RPBE//rev-vdW-DF2 predicts that the surface reaction cyclo[CCH2CH2CHCHCH2CH2CH](ads) → cyclo[CCH2CH2CHCCH2CH2CH](ads) + H(ads) on Ir(111) has an intrinsic activation energy of the surface step, from the adsorbed reactant of 0.30 eV. optB88-vdW//rev-vdW-DF2 gives the elementary step N2H4* → NH2NH* + H* at the Hf/N-terminated (100) surface of HfN (remark: the same calculation in rev-vdW-DF2 missed its lab check; the program warned about an electronic state; the barrier may be too low, as DFT didn't follow the whole path) an intrinsic activation energy of the surface step, from the adsorbed reactant of 0.71 eV. optB88-vdW//rev-vdW-DF2 gives CH3CHCH2(ads) → CH2CHCH2(ads) + H(ads) on the Co(0001) surface (remark: the same calculation in rev-vdW-DF2 missed its lab check) an intrinsic activation energy of the surface step, from the adsorbed reactant of 0.60 eV and an apparent activation barrier, referenced to the gas-phase reactant of -0.46 eV. optB88-vdW//rev-vdW-DF2 gives the reaction Mo((CH3)3CN)2(N(CH3)2)2* → Mo((CH3)3CN)(N(CH3)2)2* + (CH3)3CN* on Mo(110) precovered with 4.6 O per nm² (slab cell with a surface area of 1.75 nm²) (remark: the same calculation in rev-vdW-DF2 missed its lab check on clean surfaces' barriers) an intrinsic activation energy of the surface step, from the adsorbed reactant of 0.45 eV, an apparent activation barrier, referenced to the gas-phase reactant of -3.73 eV and a ΔΔE_TS (covered − clean, each vs. gas phase) of 0.52 eV. optB88-vdW//rev-vdW-DF2 predicts that the reaction AlH2(Me-amd)* → AlH(Me-amd)* + H* on Al-terminated θ-CuAl2(001) (Me-amd: N,N'-dimethylacetamidinate) (remark: the same calculation in rev-vdW-DF2 missed its lab check) has an intrinsic activation energy of the surface step, from the adsorbed reactant of 0.66 eV and an apparent activation barrier, referenced to the gas-phase reactant of -1.52 eV. RPBE//rev-vdW-DF2 gives the reaction SiHCl* → SiCl* + H* on Si-terminated MnP-type RhSi(011) (axes b < a < c) an intrinsic activation energy of the surface step, from the adsorbed reactant of 0.35 eV. rev-vdW-DF2 gives CH2(ads) → CH(ads) + H(ads) on the Cu(111) surface (remark: this method missed its lab check) an intrinsic activation energy of the surface step, from the adsorbed reactant of 0.94 eV. rev-vdW-DF2 predicts that the reaction CH3CH2CH2CH2* → CH3CH2CHCH2* + H* on Ru(0001) (remark: this method missed its lab check) has an intrinsic activation energy of the surface step, from the adsorbed reactant of 0.12 eV. optB88-vdW//rev-vdW-DF2 gives the dissociation of TaF4* into TaF3* and F* on N-terminated ε-TaN(10-11) (remark: the same calculation in rev-vdW-DF2 missed its lab check) an intrinsic activation energy of the surface step, from the adsorbed reactant of 0.46 eV. optB88-vdW//rev-vdW-DF2 gives the reaction SiHOH* → OH* + SiH* on Ru/Si-terminated CsCl-type RuSi(110) (remark: the same calculation in rev-vdW-DF2 missed its lab check) an intrinsic activation energy of the surface step, from the adsorbed reactant of 0.97 eV. optB88-vdW//rev-vdW-DF2 gives I transfer from Al(CH3CH(CH2)CH3)3I* to the Al-terminated γ-TiAl(110) surface to give Al(CH3CH(CH2)CH3)3* and I* (remark: the same calculation in rev-vdW-DF2 missed its lab check) an intrinsic activation energy of the surface step, from the adsorbed reactant of 0.21 eV. rev-vdW-DF2 gives the reaction chain-C6* → 2 CCC* on Si-terminated IrSi(011) (axes b < a < c) (chain-C6: a chain of bare carbon atoms) (remark: this method missed its lab check) an intrinsic activation energy of the surface step, from the adsorbed reactant of 1.13 eV. rev-vdW-DF2 gives the reaction Al(CH3CH(CH2)CH3)3* → Al(CH3CH(CH2)CH3)2* + CH3CH(CH2)CH3* on Al/Ni-terminated NiAl(110) precovered with 12.2 Al per nm² (slab cell with a surface area of 1.64 nm²) (remark: this method missed its lab check on clean surfaces' barriers) an intrinsic activation energy of the surface step, from the adsorbed reactant of 0.03 eV, an apparent activation barrier, referenced to the gas-phase reactant of -1.11 eV and a ΔΔE_TS (covered − clean, each vs. gas phase) of 0.05 eV. rev-vdW-DF2 gives the reaction CH3NC* → CH2NC* + H* on W(110) (remark: this method missed its lab check) an intrinsic activation energy of the surface step, from the adsorbed reactant of 0.89 eV. r2SCAN+rVV10//rev-vdW-DF2 predicts that the reaction Ni(tmeda)Cl2* → Ni(tmeda)Cl* + Cl* on Ni/Si-terminated NiSi(111) (tmeda: tetramethylethylenediamine) (remark: the same calculation in rev-vdW-DF2 missed its lab check; may be bound too weakly, as this method favours another spin; it probably has a faster way to split; further bonds break past the saddle) has an intrinsic activation energy of the surface step, from the adsorbed reactant of 0.17 eV and an apparent activation barrier, referenced to the gas-phase reactant of -2.01 eV. RPBE//rev-vdW-DF2 predicts that the reaction CH3NH* → CH3N* + H* on Al/Sc-terminated Al3Sc(111) has an intrinsic activation energy of the surface step, from the adsorbed reactant of 0.93 eV. rev-vdW-DF2 gives the elementary step C2H2_ad → 2 CH_ad on Rh(111) with a Zn precoverage of 15.9 × 10¹⁴ atoms/cm² (slab cell with a surface area of 1.01 nm²) (remark: this method missed its lab check on clean surfaces' barriers; the saddle has no imaginary mode on a rigid slab) an intrinsic activation energy of the surface step, from the adsorbed reactant of 2.31 eV, an Ea of the reverse step, with the products adsorbed apart as the reference of 0.29 eV and an apparent activation barrier, referenced to the gas-phase reactant of 1.68 eV. RPBE//rev-vdW-DF2 gives the elementary step Ti(CH3)Cl3* → Ti(CH2)Cl3* + H* at the N/Ti-terminated (100) surface of TiN an intrinsic activation energy of the surface step, from the adsorbed reactant of 1.44 eV and an apparent activation barrier, referenced to the gas-phase reactant of -0.19 eV. rev-vdW-DF2 predicts that bond scission in SiH3I* yielding SiH3* + I* on TiSi2(111) (Strukturbericht C54, Si-terminated, 15.4 preadsorbed Si* per nm²) (slab cell with a surface area of 1.36 nm²) (remark: this method missed its lab check on clean surfaces' barriers; the surface itself rearranges; the layer is metastable) has an intrinsic activation energy of the surface step, from the adsorbed reactant of 0.39 eV and an apparent activation barrier, referenced to the gas-phase reactant of -0.12 eV. RPBE//rev-vdW-DF2 gives the reaction RuF4* → RuF3* + F* on Al-terminated RuAl(100) precovered with 4.7 I per nm² (1.07 nm² cell) (remark: the layer rearranges into a higher form than its reference, and a lower one may exist) an intrinsic activation energy of the surface step, from the adsorbed reactant of 0.78 eV, an Ea of the reverse step, with the products adsorbed apart as the reference of 1.82 eV and a ΔΔE_TS (covered − clean, each vs. gas phase) of 2.38 eV. RPBE//rev-vdW-DF2 gives the dissociation of CH4* into CH3* and H* on Si-terminated hexagonal MoSi2(10-11) an intrinsic activation energy of the surface step, from the adsorbed reactant of 1.78 eV and an apparent activation barrier, referenced to the gas-phase reactant of 1.84 eV. rev-vdW-DF2 gives the elementary step CH3CH(CH3)NCH2* → CH3CH(CH3)NCH* + H* at the Al/Co-terminated (110) surface of CoAl (remark: this method missed its lab check) an intrinsic activation energy of the surface step, from the adsorbed reactant of 0.04 eV and an apparent activation barrier, referenced to the gas-phase reactant of -2.07 eV. optB88-vdW//rev-vdW-DF2 predicts that the surface reaction MoO2(NH3)Br2(ads) → MoO2(NH3)Br(ads) + Br(ads) on the Mo/N-terminated (001) plane of β-Mo2N (remark: the same calculation in rev-vdW-DF2 missed its lab check; further bonds break past the saddle) has an intrinsic activation energy of the surface step, from the adsorbed reactant of 0.48 eV. optB88-vdW//rev-vdW-DF2 gives the surface reaction Al(CH2CHCH2)(C2H5)_ads → Al(C2H5)_ads + CH2CHCH2_ads at the Al/Ir-terminated (110) surface of IrAl (remark: the same calculation in rev-vdW-DF2 missed its lab check) an intrinsic activation energy of the surface step, from the adsorbed reactant of 0.29 eV.